First-principles data

When an O atom (neighbours Ga at 1.95 Å (which has 5 O), Zn at 1.99 Å (4 O), In at 2.13 Å (6 O); 3.48 Å from the defect) at an O vacancy (charge 0; the missing O was bonded to 1 In and 2 Ga; nearest metals In at 1.4 Å, Ga at 2.0 Å, Ga at 2.5 Å, Zn at 3.5 Å and Ga at 3.5 Å) in amorphous In-Ga-Zn-O (In:Ga:Zn = 2:3:1) is calculated with HSE06 ΔSCF on r²SCAN geometries (remark: not checked against measurements; a learned potential made the glass), the oxygen 1s core-level binding energy minus its mean value in the film without defects is -0.18 eV.
When an O atom (neighbours Ga at 1.91 Å (which has 4 O), Ga at 1.94 Å (4 O), Zn at 2.16 Å (4 O), In at 2.31 Å (5 O)) in amorphous In-Ga-Zn oxide (In:Ga:Zn = 2:1:1) (defect-free, quenched sample 1) is calculated with HSE06 ΔSCF on r²SCAN geometries (remark: not checked against measurements; a learned potential made the glass), the oxygen 1s core-level binding energy minus its mean value in the film without defects is 0.50 eV.
When an added O atom (bonded to 3 Hf at 2.02 to 2.24 Å; 0.8 Å into the amorphous HfO2 from the SiO2/HfO2 interface nearest the channel's lower face) at interstitial O (charge -2; 0.8 Å into the amorphous HfO2 from the SiO2/HfO2 interface nearest the channel's lower face) in a stack of HfO2 on Si(110) with an interfacial SiO2 layer is calculated with PBEsol ΔSCF on HSE06 geometries (remark: atoms' shifts narrowly missed their lab check; one small model of the interface; includes a wider rearrangement of the stack; includes this model's interface dipole), the O 1s core-level shift relative to the mean binding energy inside the defect-free amorphous SiO2 on the channel's upper face is -2.08 eV, the initial-state part of the O 1s shift (relative to the mean line inside the amorphous SiO2 on the channel's upper face without the defect) is -0.94 eV and the final-state (screening) part of the O 1s shift (relative to the mean line inside the amorphous SiO2 on the channel's upper face without the defect) is -1.14 eV.
We ran HSE06 ΔSCF on r²SCAN geometries on an O atom (neighbours Zn at 1.96 Å (which has 4 O), Zn at 2.00 Å (5 O), In at 2.16 Å (6 O), In at 2.18 Å (6 O)) in amorphous In-Zn oxide (In:Zn = 1:5) (defect-free, quenched sample 1) (remark: not checked against measurements; a learned potential made the glass) and found that its oxygen 1s core-level binding energy minus its mean value in the film without defects is -0.27 eV.
We ran r²SCAN ΔSCF on an O atom (neighbours Ga at 1.85 Å (which has 4 O), In at 2.11 Å (5 O), In at 2.12 Å (6 O)) in amorphous InGaZnO4 of low density (4.75 g/cm³) (defect-free, quenched sample 8) (remark: not checked against measurements; a learned potential made the glass) and found that its oxygen 1s core-level binding energy minus its mean value in the film without defects is -0.17 eV.
When iridium incorporated on the zirconium sublattice (Ir(Zr)) in monoclinic zirconia (charge -1, atom: O with 1 Ir at 2.02 Å and 2 Zr at 2.04 to 2.09 Å, 2.0 Å from the defect) is calculated with PBEsol ΔSCF on r²SCAN geometries (remark: such values missed their lab check), the O 1s core-level shift relative to the same site in the perfect crystal is 0.23 eV and the O 1s XPS chemical shift vs. the mean of all oxygen sites in the defect-free crystal is 0.00 eV.
We ran HSE06 ΔSCF on r²SCAN geometries on an O atom (neighbours In at 2.11 Å (which has 5 O), In at 2.15 Å (5 O), In at 2.27 Å (6 O), In at 2.36 Å (6 O)) in amorphous-phase In2O3 (defect-free, quenched sample 1) (remark: not checked against measurements; a learned potential made the glass) and found that its oxygen 1s core-level binding energy minus its mean value in the film without defects is 0.09 eV.
We ran r²SCAN ΔSCF on HSE06 geometries on an O atom (bonded to 3 Al at 1.73 to 2.00 Å; 4.0 Å from the defect's centre; 2.6 Å into the amorphous Al2O3 from the interface) at interstitial H (charge -1; 0.3 Å into the amorphous ZrO2 from the interface) in a stack of amorphous Al2O3 with an amorphous ZrO2 overlayer (remark: atoms' shifts narrowly missed their lab check; one small model of the interface; includes this model's interface dipole) and found that its O 1s core-electron binding energy shift (ΔCEBE), zeroed at the interior average of the amorphous ZrO2 film without the defect is 0.23 eV.
We ran r²SCAN ΔSCF on C on O's site in alpha-quartz SiO2 in P3221 (charge -2, atom: O with 1 Si at 1.54 Å, 1.9 Å from the defect) (remark: such values missed their lab check) and found that its O 1s core-level shift (CLS) referenced to the ideal bulk crystal is -5.70 eV, its initial-state component of the oxygen 1s XPS chemical shift, referenced to the defect-free host is -5.12 eV and its core-hole screening component of the oxygen 1s XPS chemical shift vs. the defect-free crystal is -0.58 eV.
We ran PBEsol ΔSCF on r²SCAN+rVV10 geometries on an O atom (bonded to 3 Ir of the surface; accepting an H bond from O) of reacted H2O2 (split into H2O (on Ir) and O (on Ir)) on bare (111)-oriented iridium surface (coverage 0.98 per nm²) (remark: not checked against measurements; other products may be lower) and found that its O 1s CLS (ref. O bonded to H and O in gaseous H2O2, work function of the adsorbate-free surface added) is -4.64 eV.
When an O atom (bonded to 1 B at 1.37 Å and 1 Si at 1.61 Å with an angle of 129°; bonded to the added B; 4.2 Å into the amorphous SiO2 from the interface) at a Si dangling bond (backed by three O) with B in place of the Si (charge 0; 3.3 Å into the amorphous SiO2 from the interface) in a stack of SiO2 on Si(001) is calculated with PBEsol ΔSCF on HSE06 geometries (remark: atoms' shifts narrowly missed their lab check; one small model of the interface), the O 1s core-electron binding energy shift (ΔCEBE), zeroed at the interior average of the amorphous SiO2 film without the defect is -0.05 eV, the O 1s initial-state shift with respect to the average binding energy in the interior of the amorphous SiO2 without the defect is -0.04 eV and the O 1s binding energy shift arising from final-state effects, relative to the average line inside the amorphous SiO2 in the absence of the defect is -0.01 eV.
When a vacancy of O next to a vacancy of Zr in HfZrO4 in Pc (polar orthorhombic phase, Hf and Zr in alternate (001) planes, charge -2, on the O site with 2 Zr at 2.04 to 2.16 Å and 1 Hf at 2.13 Å, atom: O with 2 Hf at 2.06 to 2.08 Å and 1 Zr at 2.12 Å, 2.3 Å from the defect) is calculated with HSE06 ΔSCF on r²SCAN geometries (remark: such values missed their lab check), the O 1s core-level shift relative to the same site in the perfect crystal is -1.18 eV and the O 1s XPS chemical shift vs. the mean of all oxygen sites in the defect-free crystal is -0.94 eV.
When an O atom (neighbours Ga at 1.85 Å (which has 4 O), Zn at 1.99 Å (4 O), In at 2.10 Å (5 O); 2.66 Å from the defect) at an O vacancy (charge 0; the missing O was bonded to 1 In, 1 Ga and 2 Zn; nearest metals Ga at 1.5 Å, Zn at 1.5 Å, Zn at 2.3 Å, In at 2.7 Å and Ga at 3.4 Å) in amorphous In-Ga-Zn-O (In:Ga:Zn = 1:3:2) is calculated with LAK ΔSCF on r²SCAN geometries (remark: not checked against measurements; a learned potential made the glass), the oxygen 1s core-level binding energy minus its mean value in the film without defects is -0.10 eV.
We ran r²SCAN ΔSCF on an O atom (bonded to 1 Ti at 1.94 Å and 2 Hf at 2.02 to 2.29 Å; 5.2 Å from the defect's centre; 2.0 Å into the monoclinic HfO2(010) from the electrode's outer plane) at an O vacancy (4.3 Å into the monoclinic HfO2(010) from the electrode's outer plane) in a stack of stack of HfO2 (monoclinic, (010) orientation) between TiN(001) electrodes with its oxygen content raised by 3.7 atoms/nm² (remark: atoms' shifts narrowly missed their lab check; one small model of the interface; includes a wider rearrangement of the stack; the shift's zero is unsure by a few tenths of an eV) and found that its ΔE_B(O 1s) with respect to the mean E_B 3 to 5.5 Å from the metal in monoclinic HfO2(010) without the defect is -0.57 eV.
When an O atom (bonded to 1 Si at 1.63 Å and 2 Hf at 2.13 to 2.20 Å; 4.6 Å from the defect's centre; 1.0 Å into the amorphous HfO2 from the interface) at an O vacancy (charge -1; spin moment 1 μB; 3.1 Å into the amorphous SiO2 from the interface) in a stack of amorphous SiO2 with an amorphous HfO2 overlayer is calculated with PBEsol ΔSCF on HSE06 geometries (remark: atoms' shifts narrowly missed their lab check; one small model of the interface; the mean of any spin-split line), the O 1s core-electron binding energy shift (ΔCEBE), zeroed at the interior average of the amorphous HfO2 film without the defect is 0.55 eV.
We ran PBEsol ΔSCF on HSE06 geometries on an O atom (bonded to 1 H at 0.97 Å and 1 Si at 1.65 Å with an angle of 112°; bonded to the added H; 3.1 Å into the amorphous SiO2 from the interface at the Si face (0001) of 4H-SiC) at interstitial H (charge +1; 3.8 Å into the amorphous SiO2 from the interface at the Si face (0001) of 4H-SiC) in a stack of SiO2/4H-SiC (polar faces) (remark: atoms' shifts narrowly missed their lab check; one small model of the interface; a bond of the stack has broken) and found that its O 1s core-electron binding energy shift (ΔCEBE), zeroed at the interior average of the amorphous SiO2 film without the defect is 1.42 eV, its O 1s initial-state shift with respect to the average binding energy in the interior of the amorphous SiO2 without the defect is 1.31 eV and its O 1s binding energy shift arising from final-state effects, relative to the average line inside the amorphous SiO2 in the absence of the defect is 0.11 eV.
We ran LAK ΔSCF on r²SCAN geometries on an O atom (neighbours Ga at 1.86 Å (which has 4 O), Zn at 1.93 Å (4 O), In at 2.28 Å (5 O), In at 2.63 Å (4 O); 2.73 Å from the defect) at an O vacancy (charge 0; the missing O was bonded to 2 In and 2 Zn; nearest metals In at 1.8 Å, In at 2.2 Å, Zn at 2.4 Å, Zn at 3.0 Å and Zn at 3.4 Å) in amorphous In-Ga-Zn-O (In:Ga:Zn = 1:1:4) (remark: not checked against measurements; a learned potential made the glass; it may ionize in a larger cell) and found that its oxygen 1s core-level binding energy minus its mean value in the film without defects is 0.31 eV.
When an O atom (neighbours In at 2.06 Å (which has 4 O), In at 2.09 Å (5 O), In at 2.25 Å (6 O), In at 2.54 Å (7 O); 2.5 Å from the defect) at an O vacancy holding one H (charge +1; as H on metal; the missing O was bonded to 3 In; nearest metals In at 2.1 Å, In at 2.1 Å, In at 2.6 Å, In at 3.3 Å and Zn at 3.5 Å) in amorphous In-Ga-Zn-O (In:Ga:Zn = 2:1:2) is calculated with r²SCAN ΔSCF (remark: not checked against measurements; a learned potential made the glass; without the cell's charged background, about 0.2 eV higher per unit of positive charge), the oxygen 1s core-level binding energy minus its mean value in the film without defects is 0.39 eV.
We ran r²SCAN ΔSCF on r²SCAN+rVV10 geometries on an O atom (bonded to C, and to Ru of the surface; accepting an H bond from O) of intact adsorbed hexafluoroacetylacetone (enol) on bare (0001)-oriented ruthenium surface (coverage 0.99 per nm²) (remark: not checked against measurements) and found that its core-level O 1s binding-energy shift (relative to O bonded to C in gaseous Hhfac, after adding the adsorbate-free surface's work function) is -3.39 eV, its initial-state part of the O 1s shift (relative to O bonded to C in gaseous Hhfac, after adding the adsorbate-free surface's work function) is -0.35 eV and its final-state (screening) part of the O 1s shift (relative to O bonded to C in gaseous Hhfac, after adding the adsorbate-free surface's work function) is -3.04 eV.
We ran r²SCAN ΔSCF on an O atom (of a hydroxyl; neighbours Ga at 1.89 Å (which has 4 O), Zn at 2.00 Å (4 O); H at 0.969 Å; 0.97 Å from the defect) at interstitial H (charge +1; as a hydroxyl; nearest metals Ga at 2.4 Å, Zn at 2.4 Å, Ga at 2.6 Å, In at 2.9 Å and Ga at 3.1 Å) in amorphous In-Ga-Zn-O (In:Ga:Zn = 1:3:6) (remark: a learned potential made the glass; without the cell's charged background, about 0.2 eV higher per unit of positive charge) and found that its oxygen 1s core-level binding energy minus its mean value in the film without defects is 1.63 eV.
When nitrogen incorporated on the oxygen sublattice (N(O)) in corundum (alumina) (charge +3, atom: O with 1 N at 1.49 Å and 3 Al at 1.86 to 2.17 Å, 1.5 Å from the defect) is calculated with r²SCAN ΔSCF (remark: such values missed their lab check), the O 1s core-level shift (CLS) referenced to the ideal bulk crystal is 3.74 eV, the initial-state component of the oxygen 1s XPS chemical shift, referenced to the defect-free host is 4.20 eV and the core-hole screening component of the oxygen 1s XPS chemical shift vs. the defect-free crystal is -0.46 eV.
When an O atom (bonded to 1 Al at 1.87 Å and 2 Ga at 1.96 to 2.01 Å; 0.1 Å from the defect's centre; 1.5 Å into the Al0.25Ga0.75N from the interface at the Ga face (0001) of Al0.25Ga0.75N) at an N vacancy (charge +1; 1.5 Å into the Al0.25Ga0.75N from the interface at the Ga face (0001) of Al0.25Ga0.75N) in a stack of Al2O3 on Al0.25Ga0.75N(0001) is calculated with PBEsol ΔSCF on HSE06 geometries (remark: atoms' shifts narrowly missed their lab check; one small model of the interface; the glass has partly ordered; includes a wider rearrangement of the stack; atoms move off their sites; includes this model's interface dipole), the O 1s core-electron binding energy shift (ΔCEBE), zeroed at the interior average of the amorphous Al2O3 film without the defect is 0.52 eV, the O 1s initial-state shift with respect to the average binding energy in the interior of the amorphous Al2O3 without the defect is 1.63 eV and the O 1s binding energy shift arising from final-state effects, relative to the average line inside the amorphous Al2O3 in the absence of the defect is -1.11 eV.
We ran r²SCAN ΔSCF on HSE06 geometries on an O atom (bonded to 1 Si at 1.64 Å and 2 Al at 1.75 to 1.94 Å; 1.3 Å into the amorphous Al2SiO5 from the interface at the N face (000-1) of GaN) in a stack of Al2SiO5 on GaN(0001) (remark: atoms' shifts narrowly missed their lab check; one small model of the interface) and found that its O 1s binding energy shift relative to the average inside the amorphous Al2SiO5 is 0.11 eV.
We ran LAK ΔSCF on r²SCAN geometries on an O atom (neighbours Ga at 1.89 Å (which has 5 O), In at 2.13 Å (5 O), In at 2.14 Å (6 O)) in amorphous In-Ga mixed oxide with a molar In-to-Ga ratio of 1:1 (defect-free, quenched sample 4) (remark: not checked against measurements; a learned potential made the glass) and found that its oxygen 1s core-level binding energy minus its mean value in the film without defects is -0.84 eV.
We ran r²SCAN ΔSCF on an O atom (neighbours Ga at 1.90 Å (which has 4 O), In at 2.10 Å (5 O), In at 2.22 Å (5 O), In at 2.32 Å (6 O); 2.71 Å from the defect) at an O vacancy holding one H (charge +1; as H on metal; the missing O was bonded to 3 In; nearest metals In at 2.1 Å, In at 2.3 Å, In at 2.4 Å, In at 2.9 Å and Zn at 3.2 Å) in amorphous In-Ga-Zn oxide (In:Ga:Zn = 10:1:1) (remark: not checked against measurements; a learned potential made the glass; without the cell's charged background, about 0.2 eV higher per unit of positive charge) and found that its oxygen 1s core-level binding energy minus its mean value in the film without defects is 0.87 eV.
We ran HSE06 ΔSCF on r²SCAN geometries on an O atom (neighbours Zn at 1.97 Å (which has 4 O), In at 2.10 Å (5 O), In at 2.15 Å (5 O), In at 2.55 Å (6 O); 3.25 Å from the defect) at interstitial H (charge -1; as H on metal; nearest metals Ga at 1.6 Å, In at 2.7 Å, Zn at 2.8 Å, In at 3.1 Å and Ga at 3.5 Å) in amorphous In-Ga-Zn-O (In:Ga:Zn = 2:2:1) (remark: not checked against measurements; a learned potential made the glass; usually not the lowest form at this charge; includes a lasting rearrangement of the glass; without the cell's charged background, about 0.2 eV higher per unit of positive charge) and found that its oxygen 1s core-level binding energy minus its mean value in the film without defects is 0.62 eV.
We ran HSE06 ΔSCF on r²SCAN geometries on an O atom (neighbours Ga at 1.88 Å (which has 5 O), Zn at 2.02 Å (5 O), In at 2.21 Å (6 O), In at 2.38 Å (4 O); 3.44 Å from the defect) at an O vacancy (charge 0; the missing O was bonded to 1 In, 1 Ga and 2 Zn; nearest metals Zn at 1.7 Å, In at 1.7 Å, Ga at 2.0 Å, Zn at 2.4 Å and Zn at 3.5 Å) in amorphous In-Ga-Zn-O (In:Ga:Zn = 2:1:3) (remark: not checked against measurements; a learned potential made the glass; it may ionize in a larger cell; includes a lasting rearrangement of the glass) and found that its oxygen 1s core-level binding energy minus its mean value in the film without defects is -0.44 eV.
We ran r²SCAN ΔSCF on an O atom (neighbours Zn at 2.09 Å (which has 4 O), In at 2.10 Å (5 O), In at 2.12 Å (6 O), Zn at 2.16 Å (4 O); 2.45 Å from the defect) at an O vacancy holding one H (charge -1; as H on metal; the missing O was bonded to 1 In and 2 Zn; nearest metals Zn at 1.8 Å, Zn at 2.0 Å, In at 2.2 Å, In at 3.2 Å and Zn at 3.3 Å) in amorphous In-Zn mixed oxide with a molar In-to-Zn ratio of 1:2 (remark: not checked against measurements; a learned potential made the glass; it may ionize in a larger cell; metals trap two of the electrons, and in HSE06 such forms are almost never as stable as charge +1; without the cell's charged background, about 0.2 eV higher per unit of positive charge) and found that its oxygen 1s core-level binding energy minus its mean value in the film without defects is 0.29 eV.
When an O atom (bonded to H and C; donating an H bond to F, donating an H bond to O) of intact adsorbed hexafluoroacetylacetone (enol) on fluorinated monoclinic HfO2(-111) surface (18.3 F/nm²) (coverage 0.76 per nm²) is calculated with r²SCAN ΔSCF on r²SCAN+rVV10 geometries (remark: not checked against measurements; the surface is metastable, as it has a lower form; a bond of the surface opens), the core-level O 1s binding-energy shift (relative to O bonded to H and C in gaseous Hhfac) is 0.15 eV, the initial-state part of the O 1s shift (relative to O bonded to H and C in gaseous Hhfac) is 1.25 eV and the final-state (screening) part of the O 1s shift (relative to O bonded to H and C in gaseous Hhfac) is -1.10 eV.
When an O atom (of a hydroxyl; neighbours Zn at 2.02 Å (which has 4 O), Zn at 2.11 Å (5 O), Zn at 2.12 Å (4 O); H at 0.968 Å; 0.97 Å from the defect) at interstitial H (charge +1; as a hydroxyl; nearest metals Zn at 2.3 Å, Zn at 2.4 Å, Zn at 2.5 Å, Zn at 2.7 Å and Zn at 2.7 Å) in amorphous Ga-Zn mixed oxide with a molar Ga-to-Zn ratio of 1:5 is calculated with HSE06 ΔSCF on r²SCAN geometries (remark: a learned potential made the glass; includes a lasting rearrangement of the glass; without the cell's charged background, about 0.2 eV higher per unit of positive charge), the oxygen 1s core-level binding energy minus its mean value in the film without defects is 1.29 eV.
When an O atom (bonded to 1 Ga at 1.83 Å and 2 In at 2.02 to 2.21 Å; 2.8 Å from the defect's centre; 5.1 Å into the amorphous InGaZnO4 from the interface) at an O vacancy (charge +2; 5.2 Å into the amorphous InGaZnO4 from the interface) in a stack of amorphous InGaZnO4 with an amorphous HfO2 overlayer is calculated with HSE06 ΔSCF (remark: atoms' shifts narrowly missed their lab check; one small model of the interface; includes a wider rearrangement of the stack; atoms move off their sites), the ΔBE (O 1s, same atom, with defect minus without) is 0.94 eV.
When an O atom (neighbours Ga at 1.87 Å (which has 4 O), Ga at 2.07 Å (5 O), Zn at 2.20 Å (5 O), In at 2.21 Å (5 O); 3.01 Å from the defect) at interstitial H (charge -1; as H on metal; nearest metals Zn at 1.6 Å, In at 2.2 Å, Ga at 2.2 Å, Ga at 3.3 Å and Zn at 3.6 Å) in amorphous In-Ga-Zn-O (In:Ga:Zn = 1:2:1) is calculated with r²SCAN ΔSCF (remark: not checked against measurements; a learned potential made the glass; usually not the lowest form at this charge; includes a lasting rearrangement of the glass; without the cell's charged background, about 0.2 eV higher per unit of positive charge), the oxygen 1s core-level binding energy minus its mean value in the film without defects is 0.03 eV.